Pt2NiCo2 (R3m) / PET-OMat-S (machine-learned potential) (remark: doubtful: the cell is unstable against strain in DFT) / elastic constant C11 299.3 GPa / elastic constant C12 159.6 GPa / elastic constant C13 119.7 GPa / elastic constant C33 345.9 GPa / elastic constant C44 -0.10 GPa
GaAsO3 (R3m) / HSE06 hybrid DFT (remark: doubtful: the cell is unstable against strain in DFT) / elastic constant C11 232.0 GPa / elastic constant C12 132.1 GPa / elastic constant C13 30.75 GPa / elastic constant C33 129.9 GPa / elastic constant C44 5.41 GPa